V_O near the m-ZrO₂(001)/a-SiO₂ interface, a-SiO₂ side, 4.9 Å from interface 1, site with 2 Si nearest neighbors | TASK (remark: one site in one model; the same calculation in HSE06 missed its lab check) | transition level above valence band of monoclinic ZrO2 (+2/0) 1.09 eV